Computed values

Task: estimate the HSEsol result for a substitutional Hg impurity at the In site in SnIn2CdO6 (space group No. 164) (dopant: Hg, 12.5%) (remark: doubtful).
Answer: total spin moment ms of the cell 1 Bohr magnetons and maximum atom-resolved spin moment 0.258 Bohr magnetons

Task: estimate the GGA-PBEsol result for a (100) slab of NiTiGe2 (space group No. 31) (d_slab = 5.8 Å).
Answer: work function Φ 4.52 eV

Q: What does GGA-PBEsol give for a (110) slab of AlSc2Mg (space group No. 225) (d_slab = 4.9 Å)?
A: The density of states within about 0.2 eV of the Fermi energy is 1.518 states/eV per atom.

Task: estimate the r2SCAN+rVV10 result for B substituting for Ge (site 3 of 4) in Ge4SSe3 (space group Pm) (1 in 16).
Answer: a-axis length 4.556 angstrom, unit cell dimension b 3.703 angstrom, c lattice constant 10.82 angstrom, mean distance between the dopant and its 3 nearest neighbours 2.021 angstrom and change in average atomic volume -0.684 %